Simulation summary

| Crystal | Symmetry | Case | Method | Remark | Result |
|---|---|---|---|---|---|
| tetragonal PbTiO3 | P4mm | +1.2% biaxial strain in the (100) plane | MS2 | doubtful: it includes the strain energy of another functional's geometry | energy relative to the unstrained cell 0.864 meV/atom |
| elemental silicon-XII | - | +1% uniaxial strain along [0001] | r2SCAN | - | energy relative to the unstrained cell 0.759 meV/atom; uniaxial stress, positive in tension 1.343 GPa |
| SnSiGe2 | P-4m2 | +3.6% uniaxial strain along [001], other dimensions held | PBEsol | - | energy relative to the unstrained cell 7.703 meV/atom; uniaxial stress, positive in tension 2.728 GPa |
| AlN | Fm-3m | -4.5% biaxial strain in the (110) plane, other dimensions held | r2SCAN | - | energy relative to the unstrained cell 87.29 meV/atom; mean in-plane stress, positive in tension -40.81 GPa |
| In3GaSe2S2 | P3m1 | +3% biaxial strain in the (0001) plane, other dimensions held | PET-OMat-S+D3(BJ) (machine-learned potential) | - | energy relative to the unstrained cell 13.36 meV/atom; mean in-plane stress, positive in tension 2.541 GPa |
| 21R-carborundum | - | +0.8% biaxial strain in the (0001) plane | Vashishta (force field) | - | energy relative to the unstrained cell 1.832 meV/atom; mean in-plane stress, positive in tension 3.499 GPa |
| molybdenum platinum nickel silicide Mo2Pt4NiSi5 | Pm | +2% uniaxial strain along [001] | PET-OMat-S (machine-learned potential) | - | energy relative to the unstrained cell 3.244 meV/atom; uniaxial stress, positive in tension 3.357 GPa |
| cubic perovskite KNiF3 | Pm-3m | -1.2% uniaxial strain along [110] | PET-OMat-S (machine-learned potential) | - | energy relative to the unstrained cell 0.595 meV/atom; uniaxial stress, positive in tension -1.187 GPa |